Compound	Case	Method	Remark	Isotropic ²⁹Si hyperfine parameter A_iso [MHz]	Anisotropic HF interaction constant b for ²⁹Si (defined by A∥ = a + 2b) [MHz]
silicon (Si)	lattice vacancy neighboring interstitial F (V_Si–F_i), charge 0, spin 1/2, about Cs symmetry, nucleus: Si with 4 Si at 2.34 to 2.37 Å, 6.06 Å from the atom with the most spin, mean of 2 alike	r²SCAN on HSE06 geometries	the isotropic part lacks core polarization	-15.7	-2.30